Simulation summary

Q: What does Boltzmann equation in r2SCAN give for LaSnSbO6 [P312, trigonal]?
A: The r2SCAN BTE coherent share of κ_lat at 300 K is 2.14 %, the lattice thermal conductivity anisotropy ratio κ_max/κ_min at 300 K (BTE, r2SCAN) is 1.47, the 300 K lattice thermal conductivity (LTC) in the lowest-κ direction from r2SCAN Boltzmann transport calculations is 6.40 W/(m K), the average phonon broadening relative to mode frequency at 300 K from the BTE with the r2SCAN functional is 1.04 % and the r²SCAN-calculated mean κph at 300 K is 8.41 W/(m K).

Q: What does Boltzmann equation in r2SCAN give for CaHfN2 [R-3m, rhombohedral]?
A: The r2SCAN BTE coherent share of κ_lat at 300 K is 1.44 %, the lattice thermal conductivity anisotropy ratio κ_max/κ_min at 300 K (BTE, r2SCAN) is 1.64, the 300 K lattice thermal conductivity (LTC) in the lowest-κ direction from r2SCAN Boltzmann transport calculations is 10.29 W/(m K), the r2SCAN average phonon linewidth-to-frequency ratio at 300 K is 2.2 % and the directionally averaged lattice thermal conductivity κL at 300 K from the r2SCAN phonon BTE is 14.65 W/(m K).

Task: estimate the Boltzmann equation in r2SCAN result for YCuS2 [Pnma, orthorhombic].
Answer: r2SCAN BTE coherent share of κ_lat at 300 K 12.46 %, lattice thermal conductivity anisotropy ratio κ_max/κ_min at 300 K (BTE, r2SCAN) 1.36, 300 K lattice thermal conductivity (LTC) in the lowest-κ direction from r2SCAN Boltzmann transport calculations 1.49 W/(m K), average phonon broadening relative to mode frequency at 300 K from the BTE with the r2SCAN functional 5.72 % and directionally averaged lattice thermal conductivity κL at 300 K from the r2SCAN phonon BTE 1.75 W/(m K)

Q: What does Boltzmann equation in r2SCAN+rVV10 give for Ba4SiAs4 [P-43n, cubic]?
A: The r2SCAN BTE coherent share of κ_lat at 300 K is 21.06 %, the lattice thermal conductivity anisotropy ratio κ_max/κ_min at 300 K (BTE, r2SCAN) is 1.00, the 300 K lattice thermal conductivity (LTC) in the lowest-κ direction from r2SCAN Boltzmann transport calculations is 1.44 W/(m K), the average phonon broadening relative to mode frequency at 300 K from the BTE with the r2SCAN functional is 1.97 % and the mean phonon thermal conductivity κph at 300 K calculated using r2SCAN with van der Waals corrections is 1.44 W/(m K).

Task: estimate the Boltzmann equation in r2SCAN result for CuVF6 [P-1, triclinic].
Answer: r2SCAN BTE coherent share of κ_lat at 300 K 9.20 % and average phonon broadening relative to mode frequency at 300 K from the BTE with the r2SCAN functional 3.42 %

Task: estimate the Boltzmann equation in r2SCAN result for ThSiO4 [I41/amd, tetragonal].
Answer: r2SCAN BTE coherent share of κ_lat at 300 K 2.00 %, lattice thermal conductivity anisotropy ratio κ_max/κ_min at 300 K (BTE, r2SCAN) 1.25, 300 K lattice thermal conductivity (LTC) in the lowest-κ direction from r2SCAN Boltzmann transport calculations 14.17 W/(m K), average phonon broadening relative to mode frequency at 300 K from the BTE with the r2SCAN functional 0.90 % and r²SCAN-calculated mean κph at 300 K 15.4 W/(m K)

Q: What does Boltzmann equation in r2SCAN give for Cu4HfSe4 [I-42m, tetragonal]?
A: The r2SCAN BTE coherent share of κ_lat at 300 K is 4.79 %, the lattice thermal conductivity anisotropy ratio κ_max/κ_min at 300 K (BTE, r2SCAN) is 1.28, the 300 K lattice thermal conductivity (LTC) in the lowest-κ direction from r2SCAN Boltzmann transport calculations is 1.89 W/(m K), the average phonon broadening relative to mode frequency at 300 K from the BTE with the r2SCAN functional is 4.15 % and the directionally averaged lattice thermal conductivity κL at 300 K from the r2SCAN phonon BTE is 2.24 W/(m K).

Task: estimate the Boltzmann equation in r2SCAN result for Mg2AsN3 [Cmc21, orthorhombic].
Answer: r2SCAN BTE coherent share of κ_lat at 300 K 0.62 %, lattice thermal conductivity anisotropy ratio κ_max/κ_min at 300 K (BTE, r2SCAN) 1.24, 300 K lattice thermal conductivity (LTC) in the lowest-κ direction from r2SCAN Boltzmann transport calculations 39.56 W/(m K), average phonon broadening relative to mode frequency at 300 K from the BTE with the r2SCAN functional 0.62 % and directionally averaged lattice thermal conductivity κL at 300 K from the r2SCAN phonon BTE 43.26 W/(m K)

Measurements on WS2 (P63/mmc) find a thermal conductivity of 53 W/(m K) (bilayer).
Q: What does Boltzmann equation in r2SCAN+rVV10 give for tungstenite (WS2) [P63/mmc, hexagonal]?
A: The r2SCAN BTE coherent share of κ_lat at 300 K is 0.02 %, the lattice thermal conductivity anisotropy ratio κ_max/κ_min at 300 K (BTE, r2SCAN) is 51.48, the average phonon broadening relative to mode frequency at 300 K from the BTE with the r2SCAN functional is 0.13 %, the directionally averaged lattice thermal conductivity κL at 300 K from the r2SCAN phonon BTE is 135.60 W/(m K) and the mean phonon thermal conductivity κph at 300 K and 20 nm grain size calculated using r2SCAN with van der Waals corrections is 9.02 W/(m K).

Q: What does Boltzmann equation in r2SCAN give for Ca3Ga3N5 [P-1, triclinic]?
A: The r2SCAN BTE coherent share of κ_lat at 300 K is 16.53 %, the lattice thermal conductivity anisotropy ratio κ_max/κ_min at 300 K (BTE, r2SCAN) is 1.45, the lattice thermal conductivity along the least conductive direction at 300 K (r2SCAN) is 3.15 W/(m K), the average phonon broadening relative to mode frequency at 300 K from the BTE with the r2SCAN functional is 2.52 % and the directionally averaged lattice thermal conductivity κL at 300 K from the r2SCAN phonon BTE is 3.74 W/(m K).

Task: estimate the Boltzmann equation in r2SCAN+rVV10 result for Mg2Ga2S5 [P-3m1, trigonal].
Answer: r2SCAN BTE coherent share of κ_lat at 300 K 1.84 %, κL,max/κL,min (r2SCAN+vdW, 300 K) 9.5, 300 K lattice thermal conductivity (LTC) in the lowest-κ direction from r2SCAN Boltzmann transport calculations 1.49 W/(m K), mode-averaged phonon linewidth normalized by frequency at 300 K in r2SCAN with van der Waals corrections 1.4 % and directionally averaged lattice thermal conductivity κL at 300 K from the r2SCAN phonon BTE 9.91 W/(m K)

Q: What does Boltzmann equation in r2SCAN give for Ge(TeO3)2 [P21/c, monoclinic]?
A: The r2SCAN BTE coherent share of κ_lat at 300 K is 2.77 %, the lattice thermal conductivity anisotropy ratio κ_max/κ_min at 300 K (BTE, r2SCAN) is 2.48, the 300 K lattice thermal conductivity (LTC) in the lowest-κ direction from r2SCAN Boltzmann transport calculations is 4.57 W/(m K), the average phonon broadening relative to mode frequency at 300 K from the BTE with the r2SCAN functional is 1.30 % and the r²SCAN-calculated mean κph at 300 K is 7.38 W/(m K).